Simulation summary

r²SCAN predicts that the (010) monoclinic Cu3Al surface (P21/m) (4.0-Å-thick slab) has a work function φ of 4.5 eV.